Calculated properties

compound; space group; system; theory; calculated energy gap [eV]
Cl6 K2 Si1; Fm-3m; with the lattice vectors of Rb2SiCl6; r²SCAN; 3.7
ordered LaYP0.5Sb0.5Bi; P2/m; (100)-plane biaxial strain: -1.2%; MS-PBEl; 0.0